Ga2AlAsSb2 (P1); r²SCAN; energy at which optical absorption first reaches 10 per micrometre: 1.822 eV; reflectance (589 nm): 40.22 %; index of refraction n for 589 nm light: 4.329; index of refraction n for 193 nm light: 0.978; extinction coefficient at 193 nm: 2.482
LiAg3Cl4 (I-42m); SOGGA; energy at which optical absorption first reaches 10 per micrometre: 4.135 eV; reflectance (589 nm): 11.96 %; index of refraction n for 589 nm light: 2.044; extinction coefficient at 589 nm: 0.145; index of refraction n for 193 nm light: 2.429; extinction coefficient at 193 nm: 0.506